| Formula | System | Functional | Ge Hirshfeld charge [e] | Charge per CH3 ligand (Hirshfeld) [e] | Hirshfeld charge on the trimethylsilyl ligand [e] |
|---|---|---|---|---|---|
| gaseous GeMe3(SiMe3) | name: trimethyl(trimethylsilyl)germane | ωB97X-D3(BJ) | 0.28 | -0.10 | 0.02 |